First-principles data

rutile-type TiO2 with 2 substitutional B on the Ti sublattice and 1 vacancy on the O sublattice per 8-formula-unit cell, lowest-energy configuration in the search, zero-stress geometry, symmetry P1, a ≤ b along the parent rutile axes | DFT (LDA) (remark: not checked against measurements; the rutile cell is probably only metastable; the cell is polar, so this may be a frozen ferroelectric's response; undoped rutile TiO2 comes out much too soft; includes local shifts around the defects) | ionic contribution to the polarization based on formal charges 45.6 μC cm⁻²
Ga vacancy near the pseudomorphic Al0.5Ga0.5N/GaN(0001) interface, 6.0 Å into the Al0.5Ga0.5N from interface 2, the N face, (000-1), of GaN against Al0.5Ga0.5N, at a site bonded to 4 N, Fermi level at the VBM of GaN, against α-Ga | HISS (remark: one site in one model; the defect moves or rebonds away from this site; includes a wider rearrangement of the stack; not converged with the cell's size; a hybrid's energy for a metal is a doubtful reference; not checked against measurements) | formation energy (q = +4) 5.59 eV